DFT results

## a-Al2O3 with an OH site density of 7.2 sites/nm², reaction Mo(CO)6 → Mo(CO)5* + CO at a full inhibitor layer of isopropanol (bound by iPrOH + OH* → C3H7O* + H2O; 3.6 per nm²), less one molecule per cell,, cell footprint 1.11 nm²
optB88-vdW//r²SCAN+rVV10 results
remark: not checked against measurements; one patch of a glass that a learned potential made; the slab has a lower form
transition-state energy (relative to the separated reactants): 0.79 eV
activation barrier (from the adsorbed state): 1.63 eV
reaction energy (from the separated reactants to the adsorbed products): 0.45 eV
reaction energy (from the separated reactants to the separated products): 0.56 eV

## hexagonal boron nitride, nitrogen-site silicon (Si_N), chemical potentials referenced to the elemental phases
r²SCAN+rVV10 with HSE06 band edges + a polaron self-interaction correction results
remark: not converged with the cell's size; not checked against measurements
formation energy with Fermi level in mid gap: 9.19 eV
most stable charge with Fermi level in mid gap: 0.00 e

## diamond cubic elemental silicon, complex of substitutional sulfur and a nitrogen interstitial defect (S_Si–N_i), charge +1, Cs symmetry, atom: the defect's N, with 3 Si as neighbours
DFT-r2SCAN results
on-site force constant (stiffest axis, with all other atoms held): 46.9 eV/Å²
on-site force constant (middle axis, with all other atoms held): 17.3 eV/Å²
on-site force constant (softest axis, with all other atoms held): 3.21 eV/Å²

## Ta(NMe2)5 adsorbed on bare InP(110), non-dissociative adsorption, θ = 0.68 nm⁻²
HSE06-D3//r²SCAN+rVV10 results
remark: the same calculation in r2SCAN+rVV10 missed its lab check
adsorption energy (negative if bound): -1.67 eV

## interstitial fluorine in amorphous gallium zinc oxide (Ga:Zn = 1:2), site where it relaxes to a fluoride ion in the -1 charge state, d(F–Ga) = 1.95 Å, d(F–Zn) = 2.32, 2.35 Å, E_F = E_C, μ_F = ½E(F2)
DFT-r2SCAN results
remark: a learned potential made the glass; not checked against measurements; one site in one model
formation energy (charge -1): -3.04 eV

## isolated neutral Co–Ni diatomic system, μ < 0 if Ni is δ−, lowest-energy electronic solution found
scalar-relativistic r²SCAN results
dipole moment (0.6 Å apart): -0.17 D
dipole moment (0.7 Å apart): -0.25 D
dipole moment (0.8 Å apart): -0.37 D
dipole moment (0.9 Å apart): -0.84 D
dipole moment (1 Å apart): -0.57 D
dipole moment (1.1 Å apart): -0.09 D

## SiBr2I on the Si-terminated (021) facet of TiSi2 in the C49 structure (axis convention a < c < b)
rev-vdW-DF2 results
remark: the surface itself rearranges; a bond is so stretched that an adsorbate may be little more than its pieces; some starts fell apart, so it may be short-lived
net Bader charge on the adsorbate: -0.87 e
work function change on adsorption (one adsorbate per 1.36 nm²): -0.24 eV
highest harmonic wavenumber of the adsorbate: 413 cm-1

## an isolated pair of neutral Ca and Hf atoms, lowest electronic state found, spin-unrestricted
scalar-relativistic r²SCAN results
net number of unpaired spins (2.2 Å apart): 4
net number of unpaired spins (2.4 Å apart): 4
net number of unpaired spins (2.6 Å apart): 4
net number of unpaired spins (2.8 Å apart): 4

## clean Cu(111) surface, reaction HfCp(NMe2)3 → Hf(C5H5)(NMe2)2* + NMe2* (HfCp(NMe2)3 = (cyclopentadienyl)tris(dimethylamido)hafnium) at a full inhibitor layer of methanesulfonic acid (bound by MeSO3H → CH3SO3* + ½ H2; 5.4 per nm²), 1.48 nm² supercell, gas pressure 10 Pa
transition-state theory on r²SCAN+rVV10 results
remark: not checked against measurements; a lower path may exist; a surface atom is drawn up, over an unknown barrier; an inhibitor lifts off the surface, over an unknown barrier; an unconfirmed saddle; includes a rearrangement of the surface; the inhibitors move aside, over an unknown barrier; the product can fall back, so it assumes a further step that takes 1 s; the reference layer relaxed to a lower form; with estimated vibrations
log10 of the net rate per site in s⁻¹, ignoring competing reactions (150 °C): -24.5
log10 of the net rate per site in s⁻¹, ignoring competing reactions (250 °C): -23.1
log10 of the net rate per site in s⁻¹, ignoring competing reactions (350 °C): -22.2

## otherwise H-covered Al0.25Ga0.75N(0001), reaction NH2* + H* → NH3(g) (recombinative desorption) at two neighbouring top atoms (Ga-NH2 and Ga-H), H on three top atoms in four, 1.04 nm² cell
RPBE//r²SCAN+rVV10 results
remark: r2SCAN+rVV10 missed its lab check on barriers; one random arrangement of the alloy; the surface rearranged as it relaxed
activation barrier: 1.37 eV
reverse barrier (from the adsorbed products): 0.55 eV
overall barrier (largest rise from any state to a later one, desorption included): 2.08 eV

## amorphous multicomponent oxide with In, Ga and Zn cations in a mole ratio of 4:2:3, O atom (bonded to 4 In at 2.16 to 2.39 Å), no defects, quench #6
HSE06 on r²SCAN geometries results
remark: such values missed their lab check; a learned potential made the glass
quadrupole coupling C_Q of ¹⁷O: 2.34 MHz

## aqueous conversion of [VO2(H2O)4]⁺ and C3H4O4 into [VO2(C3H4O4)(H2O)3]⁺ and H2O, ligand, in any protonation state: malonate
ωB97M-V/SMD//B3LYP-D4 with 12 explicit outer waters plus a DLPNO-CCSD(T) correction found without them results
remark: not checked against measurements, and ωB97M-V/SMD's mean absolute error on binding constants is 1.8 log units
log10 of the equilibrium constant at 25 °C: -4.0

## third transition state in the aqueous cleavage of the Si-N bond of SiF3-NH2 (a cluster model of silicon nitride) by HF with H3O⁺, 3 further explicit waters, etchant at 1 mol/L, its parts already together, associative path; at this point: Si-N breaks and 2 H transfers
ωB97M-V/SMD//B3LYP-D4 results
Si-N Wiberg bond order (bond to the leaving group): 0.09
intrinsic atomic orbital charge on the central Si: 2.06 e
intrinsic atomic orbital charge on the leaving N: -0.84 e

## methyl-terminated amorphous SiO2 with residual OH (2.8 Si-CH3 and 1.4 OH per nm²), a model of SiOCH, reaction [C4H12NSi]* + Ru(PhEt)(Et-chd) → [C4H12NSi]Ru(PhEt)* + Et-chd (Ru(PhEt)(Et-chd) = (1-ethyl-1,4-cyclohexadiene)(ethylbenzene)ruthenium) at a full inhibitor layer of bis(dimethylamino)dimethylsilane (bound by SiMe2(NMe2)2 + H* → SiC4H12N* + C2H7N; 0.7 per nm²), cell footprint 1.45 nm²
r²SCAN+rVV10 results
remark: not checked against measurements; one patch of a glass that a learned potential made; other bonds change too; the slab may have a lower form
reaction energy (from the separated reactants to the separated products): 1.75 eV

## amorphous TiSi2O6, one H2 molecule, at one cell's bottleneck, in a ring of 3 Ti, 4 Si and 7 O atoms, centred 2.22 Å from the nearest atom of the undisturbed glass, closest contact H to O 2.05 Å, at the transition state
r²SCAN+rVV10 results
remark: a learned potential made the glass
Bader charge of the molecule: 0.00 e
bond length in the molecule: 0.742 Å
largest displacement of an atom of the glass: 0.16 Å
strain energy of the glass: 0.08 eV

## the aqueous cleavage of the Ge-Si bond of GeH3-SiH3 (a cluster model of SiGe) by water, 3 further explicit waters, in pure water, an alternative to the lowest path found, direct path with no adduct
DLPNO-CCSD(T)/CBS//B3LYP-D4 plus ωB97M-V/SMD solvation results
remark: this method missed its lab check; ωB97M-V's barriers for Ge and SiGe are far above those from measured etch rates
Gibbs energy barrier at 25 °C (largest rise from the reactants or any minimum reached first): 215.4 kJ/mol